Calculated properties

Calculations on CsRb₄Cl₅ [Immm] with HSE12s yield a Voigt–Reuss–Hill shear modulus of 7.84 GPa, a Young's modulus E in the Hill approximation of 20.02 GPa, a highest Gamma-point phonon wavenumber of the calculated cell of 149.4 1/cm, an isotropic Poisson ratio (VRH) of 0.278, a speed of sound (longitudinal, polycrystalline) of 2.983 km s⁻¹ and a transverse wave speed c_T in a polycrystalline solid of 1.655 km s⁻¹. Calculations on YScAl2N4 [R3m] with SevenNet-0 (machine-learned potential) yield a Voigt–Reuss–Hill shear modulus of 59.64 GPa, a Young's modulus E in the Hill approximation of 164.9 GPa, an elastic stiffness constant C11 of 323.6 GPa, an elastic stiffness constant C12 of 203.2 GPa, an elastic stiffness constant C13 of 149.5 GPa and an elastic stiffness constant C33 of 469.1 GPa. With EAM (force field), we obtain for Co₄Pd₃Pt [I4/mmm] a Voigt–Reuss–Hill shear modulus of 65.42 GPa, a Young's modulus E in the Hill approximation of 178.0 GPa, a highest Gamma-point phonon wavenumber of the calculated cell of 267.7 1/cm, an isotropic Poisson ratio (VRH) of 0.360, a speed of sound (longitudinal, polycrystalline) of 5.005 km s⁻¹ and a transverse wave speed c_T in a polycrystalline solid of 2.339 km s⁻¹. With SevenNet-0 (machine-learned potential), we obtain for Li3AgBr4 [I-42m] a Voigt–Reuss–Hill shear modulus of 6.04 GPa, a Young's modulus E in the Hill approximation of 16.58 GPa, an elastic stiffness constant C11 of 28.00 GPa, an elastic stiffness constant C12 of 19.41 GPa, an elastic stiffness constant C13 of 19.25 GPa and an elastic stiffness constant C33 of 23.41 GPa. Calculations on Cd₂Sn₂AsSb₃ [C2] with GGA-PBEsol yield a Voigt–Reuss–Hill shear modulus of 19.28 GPa, a Young's modulus E in the Hill approximation of 50.66 GPa, an isotropic Poisson ratio (VRH) of 0.314, a speed of sound (longitudinal, polycrystalline) of 3.515 km s⁻¹, a transverse wave speed c_T in a polycrystalline solid of 1.831 km s⁻¹ and an elastic Debye temperature θ_D of 191.0 K. Calculations on PdAgZnIn [F-43m] with PET-OMAD-S (machine-learned potential) yield a Voigt–Reuss–Hill shear modulus of 21.75 GPa, a Young's modulus E in the Hill approximation of 61.39 GPa, an elastic stiffness constant C11 of 123.7 GPa, an elastic stiffness constant C12 of 111.4 GPa, an elastic stiffness constant C44 of 47.10 GPa and an isotropic Poisson ratio (VRH) of 0.411. With GGA-PBEsol, we obtain for Ba₄Cd₄SiGe₃ [I4mm] a Voigt–Reuss–Hill shear modulus of 23.40 GPa, a Young's modulus E in the Hill approximation of 58.10 GPa, an elastic stiffness constant C11 of 79.24 GPa, an elastic stiffness constant C12 of 9.70 GPa, an elastic stiffness constant C13 of 24.56 GPa and an elastic stiffness constant C33 of 60.74 GPa. With GGA-PBEsol, we obtain for NaBa₂CsCl₆ [R3] a Voigt–Reuss–Hill shear modulus of 5.39 GPa, a Young's modulus E in the Hill approximation of 14.64 GPa, an elastic stiffness constant C11 of 26.06 GPa, an elastic stiffness constant C12 of 16.01 GPa and an elastic stiffness constant C13 of 13.79 GPa. Calculations on In₂PSb [I4̄2d] with GGA-PBEsol yield a Voigt–Reuss–Hill shear modulus of 25.52 GPa, a Young's modulus E in the Hill approximation of 65.97 GPa, an elastic stiffness constant C11 of 75.91 GPa, an elastic stiffness constant C12 of 41.30 GPa, an elastic stiffness constant C13 of 41.97 GPa and an elastic stiffness constant C33 of 74.41 GPa. With PET-OMAD-S (machine-learned potential), we obtain for LaYGa₂In₂ [P3̄m1] a Voigt–Reuss–Hill shear modulus of 31.43 GPa, a Young's modulus E in the Hill approximation of 79.83 GPa, an elastic stiffness constant C11 of 121.0 GPa, an elastic stiffness constant C12 of 38.04 GPa, an elastic stiffness constant C13 of 47.90 GPa and an elastic stiffness constant C33 of 53.93 GPa. With PET-OMAD-S (machine-learned potential), we obtain for LaRhAl₄Si₂ [P4/mmm] a Voigt–Reuss–Hill shear modulus of 48.96 GPa, a Young's modulus E in the Hill approximation of 125.6 GPa, an elastic stiffness constant C11 of 151.9 GPa, an elastic stiffness constant C12 of 57.54 GPa, an elastic stiffness constant C13 of 78.17 GPa and an elastic stiffness constant C33 of 134.5 GPa. Calculations on HfVI₆ [P3̄1m] with rVV10 (remark: not the ground state) yield a Voigt–Reuss–Hill shear modulus of 8.75 GPa, a Young's modulus E in the Hill approximation of 22.15 GPa, an elastic stiffness constant C11 of 27.75 GPa, an elastic stiffness constant C12 of 7.77 GPa, an elastic stiffness constant C13 of 6.49 GPa and an elastic stiffness constant C33 of 48.56 GPa. Calculations on Pb₃SiGe₄ [Pmm2] with PET-MAD-S 1.6 (machine-learned potential) yield a Voigt–Reuss–Hill shear modulus of 21.52 GPa, a Young's modulus E in the Hill approximation of 56.39 GPa, a highest Gamma-point phonon wavenumber of the calculated cell of 340.4 1/cm, an E_mix (ref. Pb₃Ge₅ and Pb₃Si₅, both Pmm2) of 3.254 meV/atom, an isotropic Poisson ratio (VRH) of 0.310 and a speed of sound (longitudinal, polycrystalline) of 3.411 km s⁻¹. With MACE-MPA-0 (machine-learned potential), we obtain for Hf₂PtPd [Amm2] a Voigt–Reuss–Hill shear modulus of 45.99 GPa, a Young's modulus E in the Hill approximation of 125.6 GPa, an isotropic Poisson ratio (VRH) of 0.365, a speed of sound (longitudinal, polycrystalline) of 3.857 km s⁻¹, a transverse wave speed c_T in a polycrystalline solid of 1.776 km s⁻¹ and an elastic Debye temperature θ_D of 224.2 K. Calculations on HfTiInAl [P4mm] with PET-OMat-S (machine-learned potential) yield a Voigt–Reuss–Hill shear modulus of 53.91 GPa, a Young's modulus E in the Hill approximation of 136.9 GPa, an elastic stiffness constant C11 of 178.0 GPa, an elastic stiffness constant C12 of 60.57 GPa, an elastic stiffness constant C13 of 64.27 GPa and an elastic stiffness constant C33 of 158.8 GPa. With rVV10, we obtain for LaHTeSe [Pm] a Voigt–Reuss–Hill shear modulus of 15.61 GPa, a Young's modulus E in the Hill approximation of 41.09 GPa and an isotropic Poisson ratio (VRH) of 0.316.